formula, space group, case, functional, remark, result
In3Al2NP4, "Cm, no. 8", "point defect Hg_{Al} (next to 4 P), 1 in 6", MS-B86bl, -, calculated energy gap between occupied and unoccupied states 0.000 eV
GeS2O8, "C2/m, no. 12", "point defect Cl_{O} (site 3 of 3), 1 in 24", DD-r²SCANH, -, calculated energy gap between occupied and unoccupied states 4.175 eV; total magnetic moment per cell 1 μB; largest on-site spin moment 0.440 μB
Ag2CdSnSTe3, "Cm, no. 8", "point defect Zn_{Cd}, 1 in 4", HISS, -, calculated energy gap between occupied and unoccupied states 0.961 eV
tribarium silicate, "I4/mcm, no. 140", "point defect Rh_{Si}, 1 in 4", hybrid DFT (HSE06), -, calculated energy gap between occupied and unoccupied states 2.017 eV; total magnetic moment per cell 1 μB; largest on-site spin moment 0.572 μB
SrRu2O6, "P-31m, no. 162", "point defect Si_{O}, 5.56% Si", DFT (PBEsol), "doubtful: the moment doesn't fit the electron count, so bands are partly filled on this k-mesh", calculated energy gap between occupied and unoccupied states 0.000 eV
SrCuF4, I4/mcm, -, MN15, -, calculated energy gap between occupied and unoccupied states 6.783 eV; largest on-site spin moment 0.789 μB
chalcopyrite silver selenogallate, "I-42d, no. 122", "point defect Ru_{Ga}, 1 in 10", vdW-DF2, "doubtful: the moment doesn't fit the electron count, so bands are partly filled on this k-mesh", calculated energy gap between occupied and unoccupied states 0.000 eV
BaCaRu2O8, "R-3, no. 148", "neutral point defect H_{i}, 36-atom cell", DFT (PBEsol), doubtful, calculated energy gap between occupied and unoccupied states 0.052 eV
ZnC4H2O4, "C2/c, no. 15", "point defect P_{C} (next to 1 H), 12.5% P", HISS, -, calculated energy gap between occupied and unoccupied states 2.596 eV; total magnetic moment per cell 1 μB; largest on-site spin moment 0.173 μB
titanium(II) bromide, "C2/m, no. 12", -, HISS, -, calculated energy gap between occupied and unoccupied states 0.543 eV
Sn3PtS4Se4, "Pm, no. 6", "point defect Bi_{Sn} (next to 3 S and 3 Se), 1 in 6", DFT (r2SCAN), -, calculated energy gap between occupied and unoccupied states 0.000 eV
antimony monophosphide, "R3m, no. 160", -, HSE06+D3(BJ), -, calculated energy gap between occupied and unoccupied states 0.000 eV
SrAuAs, "P63/mmc, no. 194", "neutral point defect V_{As}, 24-atom cell", MS-PBEl, -, calculated energy gap between occupied and unoccupied states 0.000 eV
HgZn4Se2Te3, "Cm, no. 8", "neutral point defect V_{Se} (next to 1 Hg and 3 Zn), 30-atom cell", optB88-vdW, -, calculated energy gap between occupied and unoccupied states 0.000 eV
Cu3V2O8, P21/c, "Bi substituting for Cu (site 1 of 2), 1 in 6", hybrid DFT (HSE06), not the ground state, calculated energy gap between occupied and unoccupied states 0.000 eV; total magnetic moment per cell 4 μB; largest on-site spin moment 0.661 μB
CsMnO6At, P312, -, HSEsol, -, calculated energy gap between occupied and unoccupied states 1.972 eV; largest on-site spin moment 2.895 μB
SnSi4C, "P3m1, no. 156", "point defect N_{C}, 1 in 4", DFT (r2SCAN), -, calculated energy gap between occupied and unoccupied states 0.000 eV
SrAgCrSe3, P21/m, -, AM05+U, -, calculated energy gap between occupied and unoccupied states 0.000 eV
palladium diselenide, "Pbca, no. 61", "point defect Ag_{Pd}, 1 in 8", hybrid DFT (HSE06), -, calculated energy gap between occupied and unoccupied states 0.000 eV
Ag2CdSnS2Se2, "Fmm2, no. 42", "point defect O_{S}, 1 in 8", DFT (PBEsol), -, calculated energy gap between occupied and unoccupied states 0.000 eV
BaTiAs2O8, "P-3, no. 147", "point defect Cl_{O} (4-fold site), 1 in 24", LC-ωPBE, -, calculated energy gap between occupied and unoccupied states 6.675 eV; total magnetic moment per cell 1 μB; largest on-site spin moment 0.276 μB
Ag4Hg2Ge2PS7, "Cm, no. 8", far pair, OFR2, -, calculated energy gap between occupied and unoccupied states 0.000 eV
Cd3ZnO4, Cmmm, -, DFT (r2SCAN), -, calculated energy gap between occupied and unoccupied states 0.102 eV
chalcopyrite zinc tin antimonide, -, "point defect Ta_{Zn}, 1 in 8", HSEsol, -, calculated energy gap between occupied and unoccupied states 0.000 eV; largest on-site spin moment 0.643 μB
K2NaMnCl6, "I4/m, no. 87", "point defect Cs_{K}, 1 in 6", DFT (PBEsol), -, calculated energy gap between occupied and unoccupied states 0.385 eV
SnSiGe2, P-4m2, "neutral Ge-on-Si antisite, 32-atom cell", DFT (PBEsol), -, calculated energy gap between occupied and unoccupied states 0.000 eV
SrGaP, Pnma, "Te substituting for P, 1 in 8", r²SCAN-L, -, calculated energy gap between occupied and unoccupied states 0.000 eV
Sc2In2AlN5, "R-3m, no. 166", "point defect Ti_{Sc}, 1 in 8", HSE12, -, calculated energy gap between occupied and unoccupied states 0.000 eV
Hg2SSe, "I-42d, no. 122", "neutral point defect V_{Hg}, 32-atom cell", vdW-DF2, -, calculated energy gap between occupied and unoccupied states 0.000 eV
MnAlSi, Pnma, "neutral Al vacancy, 24-atom cell", TASK, "doubtful: the moment doesn't fit the electron count, so bands are partly filled on this k-mesh", calculated energy gap between occupied and unoccupied states 0.000 eV
SrBiSe2F, -, "point defect Si_{Bi} in a sheet, 1 in 4", HISS, -, calculated energy gap between occupied and unoccupied states 0.000 eV
Ca2BiSbO6, R3, "neutral Ca-on-Sb antisite, 40-atom cell", r²SCAN0, -, calculated energy gap between occupied and unoccupied states 2.134 eV; total magnetic moment per cell 3 μB; largest on-site spin moment 0.363 μB